Calculated properties

Task: estimate the r2SCAN with HSE06 band edges result for HfOs on an AlN(10-10) substrate (remark: this method failed its lab check).
Answer: Schottky barrier Φ_n 3.04 eV and Schottky barrier Φ_p 2.57 eV

Task: estimate the r2SCAN+rVV10 with HSE06 band edges result for Co(0001) on BaF2(111) (fluorite structure).
Answer: Schottky barrier Φ_n 3.47 eV